Computed values

HfZrSi2 (Pmc21) was studied in PBE, where its density of states N(E) averaged over approximately EF ± 0.4 eV equals 0.289 states/eV per atom. CuAu-type In₀.₅Ga₀.₅As was studied in HSEsol, where its computed direct gap Eg,dir equals 0.292 eV. Measurements on In0.5Ga0.5As (alloy, F-43m) find a band gap of 0.72 eV (polycrystal, 300 K, direct, n = 5e16 to 2.5e18 cm-3, photoconductivity). Within PBEsol, hexagonal GaAlBaO₃F₂ (No. 190) is found to have an electron effective mass m* of 0.40 m₀. Within PBE, cubic perovskite RuSrO₃ is found to have a net spin moment of 0.30 μ_B/atom. Measurements on RuSrO3 (Pnma) find a saturation moment per atom of 0.32 μB. WMoS4 (Pm) was studied in PBE+D3(BJ), where its unit-cell parameter a equals 5.685 angstrom, its unit cell dimension b equals 3.186 angstrom, its cell length c equals 11.74 angstrom, its density ρ equals 6.409 g/cm³, its average nearest-neighbor distance equals 2.409 angstrom and its conventional unit cell angle β equals 96.24 deg. Within PET-OMAD-S+D3(BJ) (machine-learned potential), tetragonal Ca₄SbI₅ (No. 139) is found to have an atomic volume of 37.4 Å³ per atom. tetragonal ordered In₀.₅Ga₀.₅Se (No. 123) was studied in PET-OMAD-S (machine-learned potential) (remark: without LO-TO splitting), where its highest Γ-point phonon frequency equals 155 cm-1. monoclinic Cr₈NiMg₃O₁₆ (No. 8) was studied in PBE+U, where its net spin moment equals 0.07 μ_B/atom.